Calculated properties

We ran HSE06 hybrid DFT on Hg<sub>Ag</sub> (14-fold site) in Mg<sub>4</sub>Au<sub>2</sub>Ag<sub>3</sub> [P-3m1] (1 of 12 replaced) (remark: doubtful) and found that its density of states within about 0.4 eV of the Fermi level is 0.230 states/eV per atom. When a neutral Ti vacancy (8-fold site) in Ti5Rh3 [P63/mcm] (32-atom cell) is calculated with HSE06 hybrid DFT, the density of states within about 0.4 eV of the Fermi level is 0.769 states/eV per atom. We ran DFT (PBEsol) on Ag<sub>Cu</sub> in Nb<sub>5</sub>Cu<sub>4</sub>Si<sub>4</sub> [I4/m] (1 of 12 replaced) and found that its density of states within about 0.4 eV of the Fermi level is 0.344 states/eV per atom. We ran BEEF-vdW on Rb<sub>2</sub>Mo<sub>3</sub>As<sub>3</sub> [P-6m2] and found that its density of states within about 0.4 eV of the Fermi level is 0.567 states/eV per atom. We ran MS-B86bl on C substituting for N in Sr4CaB3N6 [Im-3m] (1 in 12) and found that its density of states within about 0.4 eV of the Fermi level is 0.298 states/eV per atom. When V<sub>Zn</sub><sup>0</sup> in YZnGa<sub>2</sub> [P4/mmm] (32-site supercell) is calculated with HSE06 hybrid DFT, the density of states within about 0.4 eV of the Fermi level is 0.313 states/eV per atom. We ran AM05 on ZrTi2MoZn2 [Cmmm] and found that its density of states within about 0.4 eV of the Fermi level is 0.809 states/eV per atom and its energy of mixing from Ti3MoZn2 and Zr3MoZn2 in the Cmmm structure is 38.13 meV/atom. When SrZn<sub>2</sub> [P6/mmm] is calculated with r²SCAN+rVV10, the density of states within about 0.4 eV of the Fermi level is 0.665 states/eV per atom. We ran DFT (PBEsol) on Co2Ga3 [P-3m1] and found that its density of states within about 0.4 eV of the Fermi level is 0.774 states/eV per atom, its shear modulus (Hill average) is 75.34 GPa, its Young's modulus (Hill average) is 194.8 GPa, its elastic constant C11 is 256.6 GPa, its elastic constant C12 is 116.1 GPa and its elastic constant C13 is 84.22 GPa. We ran HSE06 hybrid DFT on a neutral Zr vacancy in ZrCo4Au [F-43m] (24-atom cell) and found that its density of states within about 0.4 eV of the Fermi level is 0.439 states/eV per atom, its spin polarisation near the Fermi level is -23.23 %, its net spin moment of the cell is 29.59 μB and its largest spin moment on one atom is 2.084 μB. We ran DFT (PBEsol) on PdZn<sub>2</sub>F<sub>6</sub> [P-31m] (remark: doubtful: a missing or small moment may come from starting with too little spin, or none) and found that its density of states within about 0.4 eV of the Fermi level is 0.560 states/eV per atom. We ran MS-B86bl on Hf<sub>2</sub>Ge [I4/mcm] and found that its density of states within about 0.4 eV of the Fermi level is 0.430 states/eV per atom.